(110) O2SZn3 surface (Cmc21), 10.2 Å thick film
functional: HSE06@PBE
theoretical bandgap energy: 3.17 eV

InGaNAs (P3m1), neutral N vacancy, 36-atom cell
functional: PBE
maximum host-atom displacement: 0.553 Å

Pt3Rh (Pm-3m)
functional: AM05
remark: doubtful: it includes the strain energy of another functional's geometry
formation enthalpy: -0.01 eV/atom

SrHBr (P4/nmm), neutral H vacancy, 24-atom cell, from the pure elements
functional: SevenNet-l3i5 (machine-learned potential)
formation energy E_f: 0.63 eV